Crystal	Space group	System	Theory	Remark	γ_surf [J/m^2]
CaScSe2	#129	(100) face, 9.9 Å thick film	vdW-DF-cx	doubtful: it includes the strain energy of another functional's geometry	1.03
Pt2CuZn	#166	(11-20) face, 6.9 Å thick film	optB88-vdW	doubtful: it includes the strain energy of another functional's geometry	1.79
BaAlSiF	#129	(100) face, 12.6 Å thick film	r2SCAN+D4+SOC	-	0.83
UCuGa	#194	(10-10) face, 11.9 Å thick film	DFT (PBEsol)	-	1.71
θ-Al2Cu	I4/mcm	(101) surface, 5.6 Å film	DFT (r2SCAN)	-	1.23
AgInSn	#160	(11-20) face, 8.4 Å thick film	BEEF-vdW	doubtful: it includes the strain energy of another functional's geometry	0.32
V4W3Mn	#123	(110) face, 6.4 Å thick film	DFT (r2SCAN)	-	3.26
ZrNiSi	#44	(100) face, 9.8 Å thick film	DFT (LDA)	doubtful: it includes the strain energy of another functional's geometry	2.55